Calculated properties

According to DFT (PBEsol), Au$_{2}$SbTe (P$\bar{6}$m2) (remark: doubtful) has a mean Fermi velocity of 9.342 10⁵ m/s.